Formula & Space group & Functional & Result \\
\hline
cubic molybdenum monocarbide & Fm-3m & GW (G0W0 from PBE) & DOS near E$_{F}$ (about ±0.2 eV) 0.623 states/eV per atom; average band velocity magnitude at E$_{F}$ 5.973 10⁵ m/s \\
CaCu$_{2}$LaSi$_{4}$ & Amm2 & N12 & DOS near E$_{F}$ (about ±0.2 eV) 0.303 states/eV per atom \\